First-principles data

* α-Ge, Hf substitutional (Hf_Ge), neutral, Hf relaxed off-center, resembling a vacancy-interstitial pair: HSE06 (remark: rough, as its electronic state depends on the k-points) Hf–Ge distance for the 3 nearest Ge atoms among the neighbors of Hf and of its initial site 2.64 Å, spring constant for stretching between hafnium and each of the 3 closest germanium atoms adjacent to it or to its initial position 6.6 eV/Å², Hf–Ge distance (4th to 6th nearest Ge among the neighbors of Hf and of its initial site) 2.68 Å, Hf–Ge stretching force constant for the 4th to 6th nearest Ge among the neighbors of Hf and of its initial site 5.5 eV/Å², Hf–Ge distance (7th to 9th nearest Ge among the neighbors of Hf and of its initial site) 3.04 Å, Hf–Ge stretching force constant for the 7th to 9th nearest Ge among the neighbors of Hf and of its initial site 1.8 eV/Å²